Computed values

Q: What does r2SCAN+rVV10 give for Pb-substituted perovskite SrTiO<sub>3</sub> (6 Pb on Sr sites per 8 formula units) (a single unstressed quasi-random cell) (remark: not checked against measurements)?
A: The energy relative to 0.25 perovskite SrTiO3 + 0.75 perovskite PbTiO3 is 17.7 meV per formula unit.